monoclinic Ag1 Sb1 Te1 (C2/m, monoclinic) / r²SCAN / energy of the cheapest swap of two unlike atoms 0.63 eV
MoFe2 Laves phase / r²SCAN / energy of the cheapest swap of two unlike atoms 0.86 eV
cubic ordered AlSb0.875P0.125 (F-43m, cubic) / HSE06 / energy of the cheapest swap of two unlike atoms 2.54 eV
orthorhombic Ag2 Ge1 K1 Na1 S4 (F222, orthorhombic), elements: metals / r2SCAN+rVV10 / energy of the cheapest swap of two unlike atoms 0.01 eV
tetragonal Fe1 Sn4 (P4/mmm, tetragonal) / r²SCAN / energy of the cheapest swap of two unlike atoms 2.60 eV
K2Zn3O4 (C2/c) / HSE06 / energy of the cheapest swap of two unlike atoms 2.23 eV
Ca5Sn2As6 (Pbam) / r²SCAN / energy of the cheapest swap of two unlike atoms 2.02 eV
MgAl2O4 spinel / r²SCAN / energy of the cheapest swap of two unlike atoms 0.47 eV
AgInTe2 (I-42d), elements: metals / r2SCAN+rVV10 / energy of the cheapest swap of two unlike atoms 0.84 eV
TmCuSb2 (P4/nmm) / r²SCAN (remark: another defect is cheaper) / energy of the cheapest swap of two unlike atoms 2.94 eV
La2PdCu5 (P21/m), elements: metals / r²SCAN / energy of the cheapest swap of two unlike atoms 0.00 eV
tetragonal Cu1 In3 Mg4 (P4/mmm, tetragonal) / r²SCAN / energy of the cheapest swap of two unlike atoms 0.28 eV
monoclinic As2 Se2 Te1 (P21/c, monoclinic), elements: metals / r2SCAN+rVV10 / energy of the cheapest swap of two unlike atoms 1.06 eV
orthorhombic Fe1 Pt5 (Cmmm, orthorhombic) / r²SCAN / energy of the cheapest swap of two unlike atoms 0.52 eV
hexagonal Hf2 Mn12 P7 (P-6, hexagonal) / r²SCAN / energy of the cheapest swap of two unlike atoms 0.96 eV
CdZnGeS4 (I-4) / r²SCAN / energy of the cheapest swap of two unlike atoms 0.22 eV
monoclinic As1 Sb3 Sn2 Zn2 (C2, monoclinic) / r2SCAN+rVV10 / energy of the cheapest swap of two unlike atoms -0.01 eV
tetragonal ordered Ga0.5Al0.5Sb (I-42d, tetragonal), elements: metals / r²SCAN / energy of the cheapest swap of two unlike atoms -0.01 eV
monoclinic Ir2 Mn1 (Cm, monoclinic) / r²SCAN / energy of the cheapest swap of two unlike atoms 0.21 eV
monoclinic Ba1 Gd1 K1 Mo3 O12 (C2, monoclinic) / r²SCAN / energy of the cheapest swap of two unlike atoms 0.04 eV
tetragonal Bi1 In2 P1 (I-42d, tetragonal) / r2SCAN+rVV10 / energy of the cheapest swap of two unlike atoms 1.65 eV
orthorhombic Fe1 Mn3 (Immm, orthorhombic), elements: metals / r²SCAN / energy of the cheapest swap of two unlike atoms 0.29 eV
Ba2AgInO4 (P4/mmm) / r²SCAN / energy of the cheapest swap of two unlike atoms 3.13 eV
hexagonal In1 Y2 (P63/mmc, hexagonal) / r²SCAN / energy of the cheapest swap of two unlike atoms 2.05 eV